Task: estimate the r2SCAN+rVV10 result for a free-standing (110) slab of tetragonal (P42/nmc) ZrO2 with 6 cation layers (Miller indices refer to a 3.6 × 3.6 × 5.2 Å cell, 2 O per 26 Å² cell on each surface replaced by 2 F each) (remark: not checked against measurements; it may have no barrier to the lower form; only metastable; the k-mesh can miss a band edge).
Answer: ionization energy of the surface with the higher vacuum level 8.07 eV, ionization energy (IE) on the side with the lower vacuum energy 7.95 eV, electron affinity χ on the side with the higher vacuum level 3.45 eV, EA (lower-vacuum-level face) 3.33 eV and calculated bandgap energy (counting any surface states) 4.61 eV

Task: estimate the rev-vdW-DF2 result for Co(cyclo[CCHCHCHCH]) adsorbed on Al/Co-terminated CoAl(110) (remark: this method missed its lab check).
Answer: energy of formation from Co(s), CH4(g) and H2(g) 5.94 eV

Q: What does r2SCAN+rVV10//rev-vdW-DF2 give for PdBr2 in C2/c (remark: not checked against measurements; counts from a falsely ferromagnetic state of an element; has imaginary modes)?
A: The heat of formation at 298 K from solid palladium and Br2 gas at 1 bar, with harmonic phonons is -0.574 eV atom⁻¹.

Q: What does ωB97X-D3(BJ) give for gaseous BCl3⁻ (doublet, anion of: boron trichloride)?
A: The vibrational wavenumber in the harmonic approximation (mode 1 out of 6, lowest first) is 218 cm^-1, the vibrational wavenumber in the harmonic approximation (mode 2 out of 6, lowest first) is 218 cm^-1, the vibrational wavenumber in the harmonic approximation (mode 3 out of 6, lowest first) is 322 cm^-1, the vibrational wavenumber in the harmonic approximation (mode 4 out of 6, lowest first) is 515 cm^-1, the vibrational wavenumber in the harmonic approximation (mode 5 out of 6, lowest first) is 711 cm^-1 and the vibrational wavenumber in the harmonic approximation (mode 6 out of 6, lowest first) is 712 cm^-1.

Task: estimate the harmonic transition-state theory on rev-vdW-DF2 result for *CH3CHC → *CH2CHC + *H on C54-TiSi2(111) (Si-terminated) (remark: this method missed its lab check on barriers).
Answer: log10 of the rate constant of the forward reaction in s⁻¹ at 200 °C 1.4, log10 of the rate constant of the forward reaction in s⁻¹ at 300 °C 3.4, log10 of the rate constant of the forward reaction in s⁻¹ at 400 °C 4.9 and log10 of the reverse rate coefficient in s⁻¹ per surface site at 300 °C, for unit coverages of the reacting species 5.8

Task: estimate the r2SCAN meta-GGA result for N on O's site in amorphous In-Ga oxide (In:Ga = 3:1) (at an O site originally bonded to Ga at 1.97 Å, In at 2.12 Å, In at 2.19 Å, In at 2.32 Å) (remark: a learned potential made the glass; not checked against measurements, and a related check on crystals missed; one site in one model).
Answer: energy of reaction of ½N2 with the oxygen vacancy of charge +2 to give a filled site of charge -1 (Fermi level at the bottom of the conduction band, negative if energetically favourable) 2.71 eV

Q: What does PBEsol ΔSCF on r2SCAN+rVV10 geometries give for a C atom (bonded to H, O and C, and to N of the surface) of intact adsorbed butanal on amorphous Si3N4 surface with 4.3 NH2 and 4.3 NH groups per nm² (at a coverage of 0.86/nm²) (remark: not checked against measurements; one small patch, and a learned potential made the glass; the surface is metastable, as it has a lower form; at best metastable, as a reacted form is lower)?
A: The core-level C 1s binding-energy shift (relative to C bonded to H, O and C in gaseous butanal) is -2.46 eV.

Q: What does HSE06 ΔSCF on r2SCAN+rVV10 geometries give for a surface Hf atom (bonded to 6 O, and to Cl of the adsorbate; 2.0 Å below the adsorbate-free surface's top heavy atom) beside reacted SiMe3Cl (split into C3H9Si (on O) and Cl (on Hf)) on HfO2(-111) (monoclinic, hydroxylated, 2.3 terminal OH nm⁻² + 2.3 bridging OH nm⁻²) (at a coverage of 0.76/nm²) (remark: its lab check passed, but had no case like this; its calibration, in a metal, may not carry over; other products may be lower; less sure for a transition metal in a compound)?
A: The Hf 4f7/2 binding energy (referenced to the vacuum level of the adsorbate-free surface, calibrated to one measured line) is 21.41 eV.

Q: What does DFT (PBEsol) give for Ag_6 on TiN(111) whose next N layer is fully replaced by NH (non-reacted adsorption configuration) (remark: the same calculation in r2SCAN+rVV10 missed its lab check; a larger cell may hold a lower, longer shape; an idealized termination)?
A: The energy of the heaped or upright form less the flat-lying form is -0.11 eV.

Task: estimate the RPBE + transition-state theory with a kT/h prefactor result for O-vacancy defect near the interface of an amorphous SiO2 film on amorphous InGaZnO4 (model #2) (5.3 Å into the amorphous SiO2 from interface 2, total charge 0, reaction: Si-Si + H2 → Si-H + H-Si) (remark: one path at one site in one model; may include a change elsewhere in the stack; not checked against measurements).
Answer: log10 of the ZPE-corrected forward rate constant in s⁻¹ at 125 °C -7.8, log10 of the ZPE-corrected forward rate constant in s⁻¹ at 400 °C 0.9, decadic logarithm of the ZPVE-corrected rate constant of the reverse reaction in s⁻¹ at 125 °C -26.0 and decadic logarithm of the ZPVE-corrected rate constant of the reverse reaction in s⁻¹ at 400 °C -9.9

Task: estimate the r2SCAN+rVV10 result for paired Al_Hf and V_O at the 180° DW on (010) in o-HfO2 (Pca2_1) (Pbca-type wall reversing the tetragonal pattern but keeping polar-layer registry, q = +1 complex involving a 3-coordinate O site, at (0, 0, 0) and (-0.25, -0.25, 0.25) in the paraelectric parent cell, one per 53 Å² of wall) (remark: not checked against measurements; uncorrected for its images' field, which can attract the wall).
Answer: abs(E_domain 1 − E_domain 2) of the defect 0.000 eV

Q: What does r2SCAN meta-GGA give for a Zn atom (bonded to 4 O; 3.72 Å from the defect) at interstitial H (charge -1; as a hydroxyl; nearest metals Ga at 2.3 Å, Ga at 2.4 Å, Zn at 2.6 Å, Zn at 2.6 Å and Zn at 2.6 Å) in amorphous In-Ga-Zn oxide (In:Ga:Zn = 2:1:1) (remark: not checked against measurements; a learned potential made the glass; it may ionize in a larger cell; metals trap two of the electrons, and in HSE06 such forms are almost never as stable as charge +1; without the cell's charged background, about 0.2 eV higher per unit of positive charge; with the core hole its sign may differ)?
A: The Zn 1s binding energy shift without final-state effects, relative to the Zn average in the defect-free film is -0.40 eV and the Zn 1s binding energy shift without final-state effects, relative to the same atom in the absence of the defect is -0.04 eV.

Task: estimate the optB88-vdW//r2SCAN+rVV10 result for MoO2Cl2 adsorbed on a full inhibitor layer of trimethoxy(propyl)silane (bound by Si(nPr)(OMe)3 → SiC5H13O2* + CH2O* + ½ H2; 2.0 per nm²), less one molecule per cell, on Mo(110) (clean surface) (1.54 nm² periodic slab model) (remark: not checked against measurements).
Answer: molecular ΔE_ads (negative for binding) -4.97 eV

Task: estimate the r2SCAN meta-GGA result for interstitial H diffusion in hexagonal NV in #187 (highest saddle point on the [001] migration path, H adjacent to 1 N) (remark: rough, from a coarse k-mesh).
Answer: relaxation volume 2.4 Å³

Task: estimate the r2SCAN on r2SCAN+rVV10 geometries result for an N atom (in C6H18HfN3; bonded to 2 C and Hf, and to Ti of the surface; one of 2 alike) of the adsorbed product of the step Hf(NMe2)4 → Hf(NMe2)3* + NMe2* on bare TiO2 anatase (101) surface (at a coverage of 0.86/nm²) (remark: the product may have lower forms).
Answer: ground-state partial charge on N from Bader analysis -1.28 e, QTAIM charge of N in the presence of the core hole, including the hole's charge -1.21 e and gain in QTAIM electron population of the adsorbate due to the core hole (exaggerates the charge transfer) 0.29

Task: estimate the PBE0-D3(BJ)//ωB97X-D3(BJ) result for the gas-phase dissociative electron attachment e⁻ + SiI(OMe)2 → SiI(OMe) + OCH3⁻ (remark: not checked against measurements).
Answer: thermochemical threshold at 0 K 1.51 eV

Q: What does r2SCAN+rVV10 give for gadolinium-doped ZrO2 in the polar Pca2_1 phase, Gd on 6.25% of cation sites with compensating V_O on 1.56% of O sites (in-plane cell vectors of the polar phase's (111) plane scaled by +1% biaxial strain, own orientation of lowest energy, one special quasi-random Zr30Gd2O63 cell)?
A: The effective coordination number (ECN) of Gd is 6.9, the mean bond length around Gd is 2.331 Å, the effective coordination number (ECN) of Zr is 6.6, the mean bond length around Zr is 2.149 Å, the effective coordination number (ECN) of O is 3.3 and the mean bond length around O is 2.155 Å.

Q: What does r2SCAN+rVV10 give for the reaction Mg (adatom) + In (top layer) → Mg (top layer) + In (adatom) (an adatom's exchange into the top layer) on adsorbate-free InP(110) (1.47 nm² simulation cell) (remark: not checked against measurements)?
A: The E_rxn is -0.72 eV.

Task: estimate the HSE06 hybrid DFT result for interstitial H near the interface of amorphous HfO2 on amorphous In3GaZn2O8 (6.3 Å into the amorphous In3GaZn2O8 from interface 1, bonded to 1 O at charge +1, bonded to 2 In at charge -1) (remark: one site in one model; one charge is only metastable; this method missed its lab check).
Answer: defect level (+1/0) above EV of a-In3GaZn2O8 5.17 eV, Ec − E(+1/0), amorphous In3GaZn2O8 -2.90 eV, defect level (+1/0) above EV of a-HfO2 5.33 eV and Ec − E(+1/0), amorphous HfO2 0.23 eV

Q: What does optB88-vdW//rev-vdW-DF2 give for BCl3 adsorbed on Rh(111) (remark: the same calculation in rev-vdW-DF2 missed its lab check on binding energies)?
A: The harmonic Gibbs free energy of adsorption at 10 Pa and 200 °C is -0.18 eV, the harmonic Gibbs free energy of adsorption at 10 Pa and 300 °C is 0.06 eV and the harmonic Gibbs free energy of adsorption at 10 Pa and 400 °C is 0.30 eV.

Q: What does ωB97X-D3(BJ) give for gaseous CH3N(CH3)Si(CH3)2SiH3?
A: The magnitude of the dipole moment is 1.20 D.

Task: estimate the DD-PBE0 result for N on O's site in amorphous In-Ga-Zn oxide (In:Ga:Zn = 1:1:2) (at an O site originally bonded to Ga at 1.90 Å, Zn at 2.08 Å, In at 2.09 Å, Zn at 2.25 Å) (remark: a learned potential made the glass; not checked against measurements, and a related check on crystals missed; a single hole may be bound too weakly; one site in one model).
Answer: effective Hubbard correlation energy U of the defect -0.13 eV

Task: estimate the CCSD(T)//ωB97X-D3(BJ) result for the loss of AsH3 from GaCl(AsH3) to give GaCl in the gas phase (remark: not checked against measurements).
Answer: bond strength (BDE, 0 K) 0.08 eV

Q: What does PBEsol on rescaled r2SCAN geometries give for the Mo_Al-H_i pair in cubic Al in #225 (cell with 108 lattice sites, defect–defect distance 1.75 Å, 4 bridging host atoms, H 5-fold coordinated to Al) (remark: not checked against measurements; takes r2SCAN's k-mesh correction, which is too large for this functional)?
A: The binding energy of the complex (positive if association is favoured) is 0.238 eV.